{"formula": "C12H16CuN4O4", "sg": "P21/c", "xc": "r²SCAN+rVV10", "electron mass (along a) [m_e]": 25}
{"formula": "CsC3N3Se3", "sg": "C2/c, monoclinic", "xc": "r²SCAN+rVV10", "electron mass (along [101]) [m_e]": 0.23, "electron mass (at 22° from [10−1]) [m_e]": 31}